First-principles data

compound; system; method; remark; log10 of the equilibrium fractional coverage by the intact molecule, ignoring reactions (250 °C)
amorphous HfO2 with 6.7 OH per nm²; "(cyclopentadienyl)tris(dimethylamido)hafnium adsorbed on a full inhibitor layer of butanethiol (bound by BuSH + OH* → C4H9S* + H2O; 3.3 per nm²), less one molecule per cell,, 1.19 nm² cell, gas at 10 Pa"; transition-state theory on ωB97M-V//r2SCAN+rVV10; "not checked against measurements; one patch of a glass that a learned potential made; with estimated vibrations"; -7.4
amorphous Al2O3 with 7.2 OH per nm²; "bis(ethylcyclopentadienyl)ruthenium adsorbed on a full inhibitor layer of acetylacetone (enol) (bound by Hacac + OH* → C5H7O2* + H2O; 3.6 per nm²), 1.11 nm² cell, gas at 10 Pa"; transition-state theory on r2SCAN+rVV10; "not checked against measurements; crowded by its periodic images; one patch of a glass that a learned potential made; the slab has a lower form; with estimated vibrations"; -8.3